MnO₉Sr₃Ti₂ [P3̄m1, no. 164]; r²SCAN+U; elastic stiffness C11 356 GPa; elastic stiffness C12 107 GPa; elastic stiffness C13 104 GPa; elastic stiffness C33 357 GPa; elastic stiffness C44 122 GPa; elastic stiffness C14 3.0 GPa